Computed values

3R-MoS2 (R3m), Sb substituting for S (site 2 of 2), 1 in 32; r²SCAN+D3(BJ); ΔE_sub 2.55 eV
cubic Zr7In (Fm-3m); SOGGA11; average DOS within approximately ±0.4 eV of the Fermi level 1.426 states/eV per atom
TiTaNi2Si2 (Amm2); PBEsol (remark: without LO-TO splitting); highest Γ-point phonon frequency 418 cm-1
tetragonal HfTiMoCu (P4mm), (110)-oriented surface, 9.1-Å-thick slab; PBEsol; average DOS within approximately ±0.2 eV of the Fermi level 0.959 states/eV per atom
rhombohedral Rh3InGaS2 (R-3m); MS2; volume per atom 16.7 Å³/atom
tetragonal SrNbNO2 (P4mm), Y at the Sr position (Y_{Sr}), substitution level 1/8; PBEsol; ΔE_sub -0.40 eV
monoclinic Ta2PtPd4 (C2/m), (001)-oriented surface, 12.6-Å-thick slab; r²SCAN+SOC; E_surf 2.51 J m-2
cubic CoPt7 (Fm-3m), Mn at the Co position (Mn_{Co}), substitution level 1/4; r2SCAN (remark: doubtful); ΔE_sub -1.50 eV